{"formula": "non-crystalline In2O3", "case": "reaction In-O + NH3 → In-NH2 + H-O of one molecule with one In-O bond, at one 2.16 Å bond picked as typical, with the attacked In bonded to 6 O, and the leaving O to 4 In at angles of 100°, 110° and 127° to the bond", "xc": "r2SCAN on r2SCAN+rVV10 geometries", "remark": "not checked against measurements; a learned potential made the glass; other bonds change too; the search is unsure in glasses with a metal", "pre-reactive complex energy relative to the separated reactants (free molecule and empty glass) [eV]": 2.44}
{"formula": "fluorine substituting for oxygen in amorphous indium gallium zinc oxide (In:Ga:Zn = 10:1:1)", "xc": "r2SCAN meta-GGA", "remark": "a learned potential made the glass; not checked against measurements", "RMS deviation of the O vacancy filling reaction energy from its site average (source ½F2, q = +2 unfilled and +1 filled, electron chemical potential at the CBM) [eV]": 0.34}
{"formula": "F diffusion along the Σ7 (21-30)[0001] symmetric tilt grain boundary in hcp Ru", "xc": "r2SCAN meta-GGA", "remark": "this method missed its lab check", "diffusion barrier of the F_RuV_Ru pair along [0001] [eV]": 2.21, "diffusion barrier of the F_RuV_Ru pair along [4-510] [eV]": 3.26, "F_i migration barrier, [0001] direction [eV]": 0.68, "F_i migration barrier, [4-510] direction [eV]": 2.80}
{"formula": "baddeleyite-type HfO2", "case": "complex of W incorporated on the Hf sublattice and Sr incorporated on the Hf sublattice, charge +1, spin 1/2, about C1 symmetry, nucleus: Hf with 7 O at 2.01 to 2.49 Å, 2.03 Å from the atom with the most spin", "xc": "HSE06 hybrid DFT", "remark": "this charge is never the stable one; the isotropic part lacks core polarization", "¹⁷⁷Hf principal hyperfine coupling constant (smallest in magnitude) [MHz]": -22.1, "hafnium-177 hyperfine interaction tensor eigenvalue with the middle absolute value [MHz]": -22.8, "principal component of A(¹⁷⁷Hf) with the largest absolute value [MHz]": -25.1}
{"formula": "α-cristobalite SiO2(101) with 4.9 single silanols per nm²", "case": "band of the O-H stretch of weakly hydrogen-bonded OH bonded to Si (the higher in wavenumber of 2 such; one mode per cell) at the reacting site after the step O-H* + BCl3 → O-BCl2* + HCl, 1.6 nm² cell", "xc": "GGA-PBEsol", "remark": "such values missed their lab check in r2SCAN+rVV10; the product may have lower forms", "harmonic vibrational wavenumber ν̃ [cm-1]": 3595}
{"formula": "amorphous In-Zn oxide (In:Zn = 2:1)", "case": "O atom (of those within 4 Å) whose 1s level changes most at an O vacancy holding two H (charge 0)", "xc": "HSE06 ΔSCF on r2SCAN geometries", "remark": "not checked against measurements; a learned potential made the glass; some sites aren't minima in HSE06; some sites include a lasting rearrangement of the glass", "O 1s XPS binding-energy shift from the element's mean in the defect-free film (8-site average) [eV]": -0.28, "minimum ΔEB(O 1s) over 8 sites, referenced to the mean for O in the defect-free film [eV]": -0.87, "highest of 8 site-resolved oxygen 1s binding-energy shifts, with the oxygen mean in the defect-free film taken as zero [eV]": 0.36, "1-standard-deviation spread of the O 1s XPS chemical shift over 8 sites [eV]": 0.40}
{"formula": "cubic O3Sc2", "sg": "Ia-3, No. 206", "case": "complex of a Sc vacancy and Ga incorporated on the Sc sublattice, in the lowest form on its migration path", "xc": "r2SCAN meta-GGA", "remark": "a rival form or path lies close; not checked against measurements", "relaxation volume in charge state -3 with the Fermi level at the valence band maximum [Å3]": 5.3, "relaxation volume at charge -3, Fermi level at the bottom of the conduction band [Å3]": 1.4}
{"formula": "cubic RuSi", "sg": "Pm-3m, No. 221", "case": "Pt incorporated on the Si sublattice, rich limits set by the pure elements or spontaneous vacancies, ignoring other compounds", "xc": "PBEsol on r2SCAN geometries", "remark": "not checked against measurements", "Pt impurity formation energy in the Ru-rich limit, referenced to bulk Pt [eV]": 1.53, "Pt impurity formation energy in the Si-rich limit, referenced to bulk Pt [eV]": 2.45}
{"formula": "clean (110) surface of molybdenum", "case": "C atom (bonded to 3 H and F) of intact adsorbed CH3F, coverage 0.89 per nm²", "xc": "PBEsol ΔSCF on r2SCAN+rVV10 geometries", "remark": "not checked against measurements", "ΔBE(C 1s) vs. C bonded to 3 H and F in CH3F(g) (adsorbate-free surface work function added) [eV]": -1.99}
{"formula": "reaction Rh(acac)(CO)2(g) + 2 O3(g) → Rh(s) + 3 CO2(g) + 4 CO(g) + 7/2 H2(g)", "case": "acac: acetylacetonate", "xc": "rev-vdW-DF2", "remark": "this method missed its lab check, putting depositions too far uphill", "electronic energy change of the reaction, ΔE [eV]": -9.95, "reaction free energy ΔG(T = 200 °C, pi = 1 bar for each gas) [eV]": -15.59, "reaction free energy ΔG(T = 300 °C, pi = 1 bar for each gas) [eV]": -16.60, "reaction free energy ΔG(T = 400 °C, pi = 1 bar for each gas) [eV]": -17.60}
{"formula": "indium gallium oxide (amorphous, 1 In per 2 Ga)", "case": "Ga atom (with a share of the trapped electrons; neighbours O at 1.86, 1.88 and 1.90 Å; nearest metal In at 2.50 Å; 2.56 Å from the defect) at interstitial H (charge -1; as a hydroxyl; nearest metals Ga at 2.3 Å, Ga at 2.4 Å, Ga at 2.6 Å, Ga at 3.0 Å and In at 3.3 Å)", "xc": "r2SCAN meta-GGA", "remark": "not checked against measurements; a learned potential made the glass; metals trap two of the electrons, and in HSE06 such forms are almost never as stable as charge +1; without the cell's charged background, about 0.2 eV higher per unit of positive charge; with the core hole its sign may differ", "initial-state Ga 1s core-level binding energy shift relative to the Ga average in the defect-free film [eV]": 0.26, "defect-induced initial-state shift in the Ga 1s binding energy of the same atom [eV]": 0.17}
{"formula": "cubic BAs", "sg": "F-43m", "case": "He migration by the interstitial mechanism, path: the lowest for long-range travel, charge 0", "xc": "GGA-PBEsol", "remark": "not checked against measurements", "migration energy [eV]": 1.22, "volume of migration, defined as +∂Em/∂p [Å3]": 2.2, "biaxial strain sensitivity of the activation energy for migration, (001) plane, tension positive [meV/%]": -29, "(∂Em/∂ε)_min over orientations, uniaxial stress along [110], tension positive [meV/%]": -47, "maximum strain derivative of the migration barrier over orientations, uniaxial stress along [110] (tensile strain positive) [meV/%]": 18}
{"formula": "HfO4Zr", "sg": "Pc, No. 7", "case": "Sr incorporated on the Hf sublattice, polar orthorhombic phase, Hf and Zr in alternate (001) planes, charge -1, spin 1/2, about C1 symmetry, nucleus: Zr with 7 O at 2.01 to 2.35 Å, 2.1 Å from the atom with the most spin", "xc": "r2SCAN on HSE06 geometries", "remark": "this charge is never the stable one; the isotropic part is numerically unsure by about 3 MHz; the isotropic part lacks core polarization; in a test radical the isotropic part was over 25% off the all-electron value", "isotropic component of the ⁹¹Zr hyperfine tensor [MHz]": 12.1}
{"formula": "cubic Ir", "sg": "Fm-3m, No. 225", "case": "solute Mn on the (111) surface, unreconstructed, with the B step (close-packed, with a triangular microfacet), on the vicinal (332) surface with terraces 12.5 Å wide, one Mn per 8.1 Å of step", "xc": "r2SCAN+rVV10 on rescaled PBEsol geometries", "remark": "this method missed its lab check; a single point with large forces left, so relaxing it would change the energy", "terrace-to-step segregation energy (lowest-energy site on each, positive for enrichment at steps) [eV]": 0.45, "change in step energy per unit length on moving Mn from the terrace to the step [meV/Å]": -55, "base-10 logarithm of the occupation of the most favourable step site relative to the most favourable terrace site (dilute Boltzmann approximation, 25 °C)": 7.6, "base-10 logarithm of the occupation of the most favourable step site relative to the most favourable terrace site (dilute Boltzmann approximation, 200 °C)": 4.8, "base-10 logarithm of the occupation of the most favourable step site relative to the most favourable terrace site (dilute Boltzmann approximation, 400 °C)": 3.4}
{"formula": "amorphous indium gallium zinc oxide with an atomic ratio of In:Ga:Zn = 1:4:1", "case": "O atom (bonded to 3 Ga; 3.55 Å from the defect) at an O vacancy holding two H (charge 0; as two H on metals; the missing O was bonded to 3 Ga and 1 Zn; nearest metals Ga at 1.7 Å, Ga at 2.0 Å, Ga at 2.4 Å, Zn at 2.7 Å and Ga at 3.5 Å)", "xc": "LAK on r2SCAN geometries", "remark": "such values missed their lab check; a learned potential made the glass", "¹⁷O quadrupolar coupling constant C_Q [MHz]": 5.35}
{"formula": "a 6-layer stack of WSe2 in AbA CaC AbA CaC AbA BcB stacking", "case": "sites lettered from the bottom, anions in capitals", "xc": "DFT-LDA", "remark": "not checked against measurements", "valence-band maximum (VBM) vs. vacuum above the slab [eV]": -5.145, "conduction band edge Ec relative to the vacuum level on the upper side [eV]": -4.193}
{"formula": "orthorhombic Si2Ti", "sg": "Cmcm, No. 63", "case": "added P atom, having taken the site of one Si, which it pushed off", "xc": "PBEsol + defect scattering theory", "remark": "not checked against measurements; less reliable, as a host atom has left its site", "Δρ0,avg/c in the dilute limit [μΩ cm per at.%]": 50.5}
{"formula": "amorphous indium gallium zinc oxide with an atomic ratio of In:Ga:Zn = 3:1:2", "case": "O atom (bonded to 2 In, 1 Ga and 1 Zn; 3.04 Å from the defect) at interstitial H (charge -1; as H on metal; nearest metals Zn at 1.7 Å, In at 1.8 Å, In at 2.8 Å, In at 2.8 Å and Ga at 3.4 Å)", "xc": "r2SCAN meta-GGA", "remark": "such values missed their lab check; a learned potential made the glass; usually not the lowest form at this charge", "¹⁷O quadrupolar coupling constant C_Q [MHz]": 1.55, "asymmetry ηQ of the quadrupole coupling tensor": 0.72}
{"formula": "bare (0001)-oriented β-Si3N4 surface", "case": "surface N atom (bonded to 2 Si, and to C and Co of the adsorbate; 0.3 Å below the adsorbate-free surface's top heavy atom) beside intact adsorbed dicobalt hexacarbonyl tert-butylacetylene, coverage 0.67 per nm²", "xc": "r2SCAN on r2SCAN+rVV10 geometries", "remark": "the surface is metastable, as it has a lower form; partly dissociated, with a bond stretched by over 18%; at best metastable, as a reacted form is lower; a bond of the surface opens", "ground-state Bader charge of N [e]": -1.83, "Bader charge on N in the core-hole state, including the charge of the hole [e]": -1.53}
{"formula": "Nb on one Ti site 2.2 Å below the TiN(100) surface", "xc": "BEEF-vdW on rescaled rev-vdW-DF2 geometries", "remark": "the same calculation in rev-vdW-DF2 missed its lab check on pure metals; run without spin, though it may be magnetic; reference state: run without spin, though it may be magnetic", "E_segr from a like site at 4.2 Å depth to this site (negative if exothermic) [eV]": -0.02}
{"formula": "cubic CZr", "sg": "Fm-3m, No. 225", "case": "dissolved Os, rich limits set by the pure elements or spontaneous vacancies, ignoring other compounds", "xc": "RPBE on r2SCAN geometries", "remark": "the same calculation in r2SCAN missed its lab check; this route is in doubt", "equilibrium Ea for Zr-vacancy-assisted diffusion from the ground-state site, Zr-rich [eV]": 9.47, "Q (V_Zr mechanism, equilibrium, C-rich, from the most stable site) [eV]": 8.59}
{"formula": "monoclinic GaInO4Zn", "sg": "P2/m, No. 10", "case": "complex of N incorporated on the O sublattice and Li incorporated on the Zn sublattice, with its cations ordered, on the O site with 2 Ga + 2 Zn neighbours at a mean 2.03 Å, net spin 2 μB at charge +2 and 1 μB at charge +1, in a metastable form at charge +2", "xc": "DD-r2SCAN + one-dimensional multiphonon theory with HSE06 coupling", "remark": "one charge is never the lowest (negative U); depends on where the coupling is taken; such values missed their lab check badly, and real capture can be far faster", "direct MPE electron capture cross section at 300 K (initial charge +2) [cm²]": 7.8e-16}
{"formula": "Ge-Ge bond oxidation of Ge(GeH3)3-GeH3 (germanium cluster model) by H2O2 with HCl in aqueous solution", "case": "3 further explicit waters, etchant at 1 mol/L, its parts already together, one-step oxidation", "xc": "r2SCAN-D4/SMD//B3LYP-D4", "remark": "this method missed its lab check; ωB97M-V's barriers for Ge and SiGe are far above those from measured etch rates", "ΔG‡ at 25 °C (maximum rise in G from the reactants or any prior minimum) [kJ/mol]": 93.4, "log10(k_Eyring/s⁻¹) per bond at 25 °C with 1 mol/L pre-associated etchant": -3.6}
{"formula": "MgO", "sg": "Fm-3m", "case": "N on O's site next to Na on Mg's site, charge +4, Cs symmetry, local vibrational mode: the 3rd highest of 3", "xc": "RPBE at r2SCAN's lattice", "remark": "its lab check passed, but had no case like this", "ω_harm [cm-1]": 750}